Computed values

1. thermal ALD of ScSi on Sc/Si-terminated ScSi(010) (axes c < a < b) from Sc(MeCp)3, then SiH3N(CH3)2, doses: 10 Pa for 2 s then 100 Pa for 10 s, with 5 s purges: a mean-field microkinetic model on optB88-vdW//rev-vdW-DF2 (worse than guessing on published processes) (remark: this model missed its lab check; the model has no silicide that is richer in Si; growth from the precursor alone may be false; the precursor already loosens a ligand as it lands; the model has no sink for the precursor's carbon, so any that stays limits growth; no growth of ScSi, with solid SiC favoured; that may be false, as this functional puts deposition too far uphill; not yet steady) net Sc growth per cycle (300 °C) 0.014 atoms/nm²